Simulation summary

According to PBEsol on HSE06 geometries, a C self-interstitial in 4H-SiC (4H polytype, charge +1, spin 1/2, about C1 symmetry, nucleus: C with 4 Si at 1.84 to 1.90 Å, 3.68 Å from the atom with the most spin, mean of 2 alike) has an A_iso(¹³C) of 16.2 MHz, an axial component b of the carbon-13 hyperfine tensor (A∥ = a + 2b) of 3.50 MHz and a Voronoi spin population of the atom of 0.035 electrons.